Simulation summary

Compound & Symmetry & Theory & Theoretical band gap [eV] \\
\hline
PbFeC2O6 & No. 166 & B1WC & 1.85 \\
La4Zn2Ga & No. 166 & AM05 & 0.00 \\